Simulation summary

PBE0-D3(BJ) gives the gas-phase reaction Sb(iBu)Cl2 → SbCl2 + iBu a DH_298 (bond dissociation enthalpy) of 233.6 kJ/mol and a ΔS of reaction at T = 298 K and p = 1 bar of 188 J/(mol K).

PBE0-D3(BJ) predicts that the gas-phase reaction SnH3(OEt) → SnH3 + OEt (remark: not checked against measurements) has a DH_298 (bond dissociation enthalpy) of 301.0 kJ/mol and a ΔS of reaction at T = 298 K and p = 1 bar of 170 J/(mol K).